First-principles data

tetragonal MnNiAg6 in I4/mmm, at 12 GPa / PBEsol / mean density of states in a window of roughly ±0.4 eV centred on EF 0.584 states/eV per atom / largest on-site spin moment 3.913 μB
Ir8Ni in I4/mmm, at 15 GPa / PBEsol / mean density of states in a window of roughly ±0.2 eV centred on EF 1.025 states/eV per atom
SnZn5Se3TeS2 in Cm / PBEsol / ΔEf -0.41 eV atom⁻¹
In3Al3P5Sb in P3m1, -3% biaxial strain in the (10-10) plane / TM / mean density of states in a window of roughly ±0.4 eV centred on EF 0.078 states/eV per atom
tetragonal LaBi2 in P4/nmm / PBEsol / ΔEf -0.69 eV atom⁻¹
monoclinic Zn3Si2GeP6 in C2 / HSE06 / calculated lowest direct band-gap energy E_dir 1.459 eV / directional harmonic mean hole mass ⟨1/mh*⟩⁻¹ 0.276 m_0
BaSrB2F10 in Imm2 / r2SCAN / calculated lowest direct band-gap energy E_dir 7.940 eV
tetragonal Ca2Ti2As2OCl2 in I4/mmm, +1.5% biaxial strain in the (001) plane / HSEsol / largest on-site spin moment 0.827 μB
CuPtF6 in P-1 / r2SCAN / ΔEf -1.66 eV atom⁻¹
BaLa5Se8 in I-4, on the lattice of BaLa5S8 / PBEsol / mean density of states in a window of roughly ±0.4 eV centred on EF 0.494 states/eV per atom / modulus of rigidity (Hill average) 51.59 GPa / modulus of elasticity (Hill average) 133.7 GPa / single-crystal elastic constant C11 196.9 GPa / single-crystal elastic constant C12 64.59 GPa / single-crystal elastic constant C13 63.66 GPa
rhombohedral MgCd3Se4 in R3m / PBEsol / calculated energy gap 0.80 eV
ZrAs2O6F2 in P-3m1, -2.4% uniaxial strain along [0001] / rev-vdW-DF2 / strain-induced change in total energy 0.699 meV atom⁻¹ / σ (uniaxial, tension positive) -0.212 GPa
orthorhombic Co2PtNi in Pmma, at 4 GPa / PBEsol / atomic volume 11.5 Å³ per atom
orthorhombic HfZrO4 in Cmmm / TM / atomic volume 12.7 Å³ per atom
C14H24N2NiO15P4 in C2/c / rVV10 / lowest zone-centre optic mode frequency (negative when imaginary) 41.65 cm⁻¹
monoclinic Ca2Fe2Pb2C in C2/m, -4.5% biaxial strain in the (001) plane / MGGAC / calculated energy gap 0.00 eV
CaTiGeO5 in C2/c / r2SCAN / atomic volume 12.2 Å³ per atom
tetragonal YO2 in P4_2/mnm / LDA (remark: doubtful: it includes the strain energy of another functional's geometry) / relative energy E_rel (reference: C2/m structure) 570.3 meV atom⁻¹
Pb2MgZnSe4 in Pm / HSE06 / unit cell dimension a 6.536 angstrom / b-axis length 4.193 angstrom / c-axis length 9.129 angstrom / crystal density 5.443 g/cm³ / ⟨dNN⟩ 2.593 angstrom / conventional-cell β 90.23 °
tetragonal Ga2Al4P3Sb3 in P-4m2 / HSE12s / calculated lowest direct band-gap energy E_dir 1.092 eV / directional harmonic mean hole mass ⟨1/mh*⟩⁻¹ 0.222 m_0
SnHg5SeTe5 in Pm / PET-OMat-S (machine-learned potential) / ΔEf -0.09 eV atom⁻¹
tetragonal Ba2NiPtRu2Ge4 in P-4m2 / r2SCAN / mean density of states in a window of roughly ±0.2 eV centred on EF 0.311 states/eV per atom
trigonal InGaPSb in P3m1 / r2SCAN / unit cell dimension a 4.242 angstrom / c-axis length 6.993 angstrom / crystal density 5.141 g/cm³ / ⟨dNN⟩ 2.491 angstrom
tetragonal Ba2AlBi5 in I4mm / PET-OMat-S (machine-learned potential) / modulus of rigidity (Hill average) 14.56 GPa / modulus of elasticity (Hill average) 38.14 GPa / single-crystal elastic constant C11 65.39 GPa / single-crystal elastic constant C12 31.38 GPa / single-crystal elastic constant C13 15.92 GPa / single-crystal elastic constant C33 50.34 GPa
MoTi2NbN4 in R3m / SevenNet-0 (machine-learned potential) / single-crystal elastic constant C44 105.2 GPa / Poisson's ratio (Voigt–Reuss–Hill average) 0.367 / longitudinal sound velocity vl (polycrystalline) 7.096 km/s / transverse elastic wave velocity in the polycrystal 3.254 km/s / θD from the mean sound velocity 503.8 K
orthorhombic Ru3CoAgAl4 in Fmm2, +2.4% biaxial strain in the (001) plane / PBEsol+DMFT / largest screened d-shell local moment in the paramagnetic phase 1.471 μB / maximum equal-time d-shell moment 1.809 μB / quasiparticle mass enhancement 1/Z 2.305
rhombohedral Ti7Sn4 in R-3m / MACE-MPA-0 (machine-learned potential) / bulk elastic modulus 103 GPa
cubic Rb3RhH6 in Fm-3m / r2SCAN / modulus of rigidity (Hill average) 15.54 GPa / modulus of elasticity (Hill average) 38.73 GPa / single-crystal elastic constant C11 52.60 GPa / single-crystal elastic constant C12 11.85 GPa / single-crystal elastic constant C44 12.95 GPa
Ag12Bi3Sn in P4/mmm / r2SCAN+D3(BJ) / atomic volume 19.5 Å³ per atom
tetragonal Na2SiMoN4 in I-4 / PBEsol / ΔEf -0.69 eV atom⁻¹
cubic Cs3AsF6 in Fm-3m / WC / calculated energy gap 4.22 eV
trigonal Rh2Al3 in P-3m1 / LAK / mean density of states in a window of roughly ±0.2 eV centred on EF 0.549 states/eV per atom